{"compound": "cubic Y2O3", "space_group": "Ia-3", "system": "F on O's site next to Hf on Y's site, charge -1, spin 1/2, on the Y site with 6 O at a mean 2.28 Å, about C1 symmetry, nucleus: Y with 6 O at 2.24 to 2.39 Å, 3.77 Å from the atom with the most spin", "method": "r²SCAN on HSE06 geometries", "remark": "hardly checked against measurements for such a metal; the orbital term is left out, and may be large; the isotropic part lacks core polarization", "isotropic HFCC of ⁸⁹Y [MHz]": -23.9, "anisotropic ⁸⁹Y hyperfine parameter b (A∥ = a + 2b) [MHz]": -3.22}